{"formula": "asymmetric 33.6° grain boundary (-2 -13 5)/(-3 -3 2) (Σ33) in CsCl-type IrAl", "xc": "PBEsol + Landauer transport", "remark": "the same calculation in r2SCAN missed its lab check on pure metals' clean boundaries; a lower structure may exist; a form of nearly equal energy has another resistance; may not be converged", "RA [fΩ m²]": 7.71, "1 − T̄ for electrons incident from the (-2 -13 5) grain (T̄ = mean transmission probability) [%]": 71.9, "1 − T̄ for electrons incident from the (-3 -3 2) grain (T̄ = mean transmission probability) [%]": 71.2, "areal Landauer conductance [×10¹⁵ S/m²]": 0.09274}
{"formula": "Σ5 (210)[001] symmetric tilt grain boundary in bcc Ta", "xc": "r²SCAN + Landauer transport", "remark": "this method missed its lab check; may include another fault beside the boundary; may depend on the cell's size", "RA [fΩ m²]": 1.23, "1 − T̄ (T̄ = mean electron transmission probability) [%]": 68.2, "areal Landauer conductance [×10¹⁵ S/m²]": 0.5532}
{"formula": "Σ57 (871)[-111] symmetric tilt grain boundary in fcc Ir", "xc": "PBEsol + SOC + Landauer transport", "remark": "the same calculation in r2SCAN missed its lab check", "RA [fΩ m²]": 0.396, "1 − T̄ (T̄ = mean electron transmission probability) [%]": 43.3, "areal Landauer conductance [×10¹⁵ S/m²]": 1.092}
{"formula": "Σ41 (540)[001] symmetric tilt grain boundary in rock-salt TiN", "xc": "r²SCAN + Landauer transport", "remark": "this method missed its lab check on pure metals' clean boundaries; a lower structure may exist; may not be converged", "RA [fΩ m²]": 0.639, "1 − T̄ (T̄ = mean electron transmission probability) [%]": 44.6, "areal Landauer conductance [×10¹⁵ S/m²]": 0.6967}
{"formula": "Σ3 (112)[1-10] symmetric tilt grain boundary (coherent twin) in bcc V", "xc": "LDA + Landauer transport", "remark": "the same calculation in r2SCAN missed its lab check; its magnetic state is unsure; may not be converged", "RA [fΩ m²]": 0.281, "1 − T̄ (T̄ = mean electron transmission probability) [%]": 38.1, "areal Landauer conductance [×10¹⁵ S/m²]": 1.356}
{"formula": "52° (-8 -3 1)/(4 1 1) asymmetric grain boundary in θ-CuAl2", "xc": "PBEsol + Landauer transport", "remark": "the same calculation in r2SCAN missed its lab check on pure metals' clean boundaries", "RA [fΩ m²]": 1.00, "1 − T̄ for electrons incident from the (-8 -3 1) grain (T̄ = mean transmission probability) [%]": 48.7, "1 − T̄ for electrons incident from the (4 1 1) grain (T̄ = mean transmission probability) [%]": 49.4, "areal Landauer conductance [×10¹⁵ S/m²]": 0.4906}
{"formula": "Σ27 (552)[1-10] symmetric tilt grain boundary in fcc Al", "xc": "PBEsol + Landauer transport", "remark": "the same calculation in r2SCAN missed its lab check", "RA [fΩ m²]": 0.383, "1 − T̄ (T̄ = mean electron transmission probability) [%]": 35.9, "areal Landauer conductance [×10¹⁵ S/m²]": 0.9358}
{"formula": "CsCl-type RuSi(110) / 4 atomic planes of hcp Ru(0001) / CsCl-type RuSi(110) junction", "case": "listed from the bottom up, matched at 8:15:8 surface cells, strained by up to 1.1%, close-packed rows parallel", "xc": "LAK + Landauer transport", "remark": "the same calculation in r2SCAN missed its lab check on sharp joins of pure metals; an idealized interface", "RA [fΩ m²]": 7.63, "1 − T̄ (T̄ = mean electron transmission probability) [%]": 76.6, "areal Landauer conductance [×10¹⁵ S/m²]": 0.1004}
{"formula": "hcp Ru(0001) / Al3-terminated C15 Al2La(111) junction", "case": "listed from the bottom up, matched at 13:3 surface cells, strained by up to 1.1%, each crystal's close-packed rows turned from the last one's by 16°", "xc": "r²SCAN + Landauer transport", "remark": "this method missed its lab check on sharp joins of pure metals; an idealized interface", "RA [fΩ m²]": 2.97, "mean electron reflection probability for incidence from the lower Ru [%]": 86.2, "R̄ (incident from the upper Al2La) [%]": 50.5, "areal Landauer conductance [×10¹⁵ S/m²]": 0.2301}
{"formula": "asymmetric 24.2° tilt grain boundary about [0001], (8 -9 1 0)/(2 -1 -1 0) in hcp Ru", "xc": "r²SCAN + Landauer transport", "remark": "this method missed its lab check", "RA [fΩ m²]": 0.751, "1 − T̄ for electrons incident from the (8 -9 1 0) grain (T̄ = mean transmission probability) [%]": 50.8, "1 − T̄ for electrons incident from the (2 -1 -1 0) grain (T̄ = mean transmission probability) [%]": 53.4, "areal Landauer conductance [×10¹⁵ S/m²]": 0.6935}
{"formula": "fcc Ir(111) / 1 atomic plane of bcc Mo(110) / fcc Ir(111) junction", "case": "listed from the bottom up, matched at 15:14:15 surface cells, strained by up to 1.4%, each crystal's close-packed rows turned from the last one's by 11° then 11°, the two leads twinned", "xc": "r²SCAN + Landauer transport", "remark": "this method missed its lab check on sharp joins of pure metals; an idealized interface; a layer is distorted or partly rebuilt", "RA [fΩ m²]": 0.870, "1 − T̄ (T̄ = mean electron transmission probability) [%]": 62.2, "areal Landauer conductance [×10¹⁵ S/m²]": 0.7145}
{"formula": "antiphase boundary on (0 0 1) with displacement vector 1/2[1 -1 0] in L12 Al3Li", "xc": "PBEsol + Landauer transport", "remark": "the same calculation in r2SCAN missed its lab check on pure metals' clean boundaries", "RA [fΩ m²]": 0.371, "1 − T̄ (T̄ = mean electron transmission probability) [%]": 25.8, "areal Landauer conductance [×10¹⁵ S/m²]": 0.6966}
{"formula": "the C40 VSi2(0001) / 4 atomic planes of hcp Ru(0001) / C40 VSi2(0001) junction", "case": "listed from the bottom up, matched at 1:3:1 surface cells, strained by up to 2.2%, close-packed rows parallel", "xc": "r²SCAN + Landauer transport", "remark": "this method missed its lab check on sharp joins of pure metals; an idealized interface", "RA [fΩ m²]": 4.65, "1 − T̄ (T̄ = mean electron transmission probability) [%]": 63.9, "areal Landauer conductance [×10¹⁵ S/m²]": 0.1375}
{"formula": "Ni substituting for Si at the asymmetric 104° grain boundary (2 -3 5)/(-1 0 -1) in MnP-type NiSi", "case": "lowest arrangement found, 6.33 antisite atoms per nm²", "xc": "LAK + Landauer transport", "remark": "the same calculation in r2SCAN missed its lab check on pure metals' clean boundaries; may depend on the cell's size; may not be converged", "RA [fΩ m²]": 2.82, "1 − T̄ for electrons incident from the (2 -3 5) grain (T̄ = mean transmission probability) [%]": 61.3, "1 − T̄ for electrons incident from the (-1 0 -1) grain (T̄ = mean transmission probability) [%]": 64.0, "areal Landauer conductance [×10¹⁵ S/m²]": 0.2223}
{"formula": "asymmetric 61° (-7 -1 2)/(-5 3 2) bicrystal boundary in RhSi (MnP prototype)", "xc": "r²SCAN + Landauer transport", "remark": "this method missed its lab check on pure metals' clean boundaries; a lower structure may exist; sensitive to the cell, as the crystal has few channels", "RA [fΩ m²]": 10.0, "1 − T̄ for electrons incident from the (-7 -1 2) grain (T̄ = mean transmission probability) [%]": 61.0, "1 − T̄ for electrons incident from the (-5 3 2) grain (T̄ = mean transmission probability) [%]": 75.1, "areal Landauer conductance [×10¹⁵ S/m²]": 0.06777}
{"formula": "Σ33 (714)[11-2] symmetric tilt grain boundary in CsCl-type NiAl", "xc": "LAK + Landauer transport", "remark": "the same calculation in r2SCAN missed its lab check on pure metals' clean boundaries", "RA [fΩ m²]": 0.714, "1 − T̄ (T̄ = mean electron transmission probability) [%]": 42.2, "areal Landauer conductance [×10¹⁵ S/m²]": 0.5913}
{"formula": "hcp titanium(0001) / CsCl-structured RuAl(110)", "case": "listed from the bottom up, matched at 10:6 surface cells, strained by up to 0.8%, each crystal's close-packed rows turned from the last one's by 19°", "xc": "PBEsol + Landauer transport", "remark": "the same calculation in r2SCAN missed its lab check on sharp joins of pure metals; an idealized interface; may not be converged", "RA [fΩ m²]": 3.34, "mean electron reflection probability for incidence from the lower Ti [%]": 67.9, "R̄ (incident from the upper RuAl) [%]": 83.4, "areal Landauer conductance [×10¹⁵ S/m²]": 0.2264}
{"formula": "W/B/W sandwich with bcc (110) leads and an B coverage of 7 atoms/nm²", "case": "listed from the bottom up, close-packed rows parallel", "xc": "PBEsol + Landauer transport", "remark": "the same calculation in r2SCAN missed its lab check on sharp joins of pure metals; an idealized interface", "RA [fΩ m²]": 0.474, "1 − T̄ (T̄ = mean electron transmission probability) [%]": 29.7, "areal Landauer conductance [×10¹⁵ S/m²]": 0.6263}
{"formula": "fcc Cu(111)/TiN(001)/fcc Cu(111) junction with 2 atomic layers of rock-salt TiN", "case": "listed from the bottom up, matched at 5:3:5 surface cells, strained by up to 2.3%, each crystal's close-packed rows turned from the last one's by 14° then 14°, the two leads aligned", "xc": "r²SCAN + Landauer transport", "remark": "this method missed its lab check on sharp joins of pure metals; an idealized interface", "RA [fΩ m²]": 1.26, "1 − T̄ (T̄ = mean electron transmission probability) [%]": 58.4, "areal Landauer conductance [×10¹⁵ S/m²]": 0.4651}
{"formula": "rock-salt TaC(001) / bcc Mo(110) junction", "case": "listed from the bottom up, matched at 5:7 surface cells, strained by up to 0.6%, each crystal's close-packed rows turned from the last one's by 9°", "xc": "LAK + Landauer transport", "remark": "the same calculation in r2SCAN missed its lab check on sharp joins of pure metals; an idealized interface", "RA [fΩ m²]": 1.60, "avg. electron reflectance as seen from the bottom TaC side [%]": 58.3, "mean electron reflectivity seen from the upper Mo [%]": 65.4, "areal Landauer conductance [×10¹⁵ S/m²]": 0.3864}
{"formula": "the Ta-terminated rock-salt TaN(111) / MnP-type NiSi(010) junction", "case": "listed from the bottom up, matched at 10:3 surface cells, strained by up to 1.7%, each crystal's close-packed rows turned from the last one's by 7°", "xc": "r²SCAN + Landauer transport", "remark": "this method missed its lab check on sharp joins of pure metals; an idealized interface; may not be converged; a lower structure may exist", "RA [fΩ m²]": 2.33, "avg. electron reflectance as seen from the bottom TaN side [%]": 83.2, "R̄ (incident from the upper NiSi) [%]": 48.4, "areal Landauer conductance [×10¹⁵ S/m²]": 0.2823}
{"formula": "the C40 VSi2(0001) / 7 atomic planes of N-terminated rock-salt TiN(111) / C40 VSi2(0001) junction", "case": "listed from the bottom up, matched at 3:7:3 surface cells, strained by up to 0.6%, each crystal's close-packed rows turned from the last one's by 18° then 18°", "xc": "r²SCAN + Landauer transport", "remark": "this method missed its lab check on sharp joins of pure metals; an idealized interface; its magnetic state is unsure; a lower structure may exist", "RA [fΩ m²]": 8.63, "1 − T̄ (T̄ = mean electron transmission probability) [%]": 77.2, "areal Landauer conductance [×10¹⁵ S/m²]": 0.08949}
{"formula": "(10-11) boundary between twin-related grains of WC-type MoP", "xc": "LAK + Landauer transport", "remark": "the same calculation in r2SCAN missed its lab check on pure metals' clean boundaries", "RA [fΩ m²]": 1.54, "1 − T̄ (T̄ = mean electron transmission probability) [%]": 50.7, "areal Landauer conductance [×10¹⁵ S/m²]": 0.3298}
{"formula": "Σ19 (331)[1-10] symmetric tilt grain boundary in rock-salt TaC", "xc": "r²SCAN + Landauer transport", "remark": "this method missed its lab check on pure metals' clean boundaries; may not be converged", "RA [fΩ m²]": 2.49, "1 − T̄ (T̄ = mean electron transmission probability) [%]": 73.4, "areal Landauer conductance [×10¹⁵ S/m²]": 0.2944}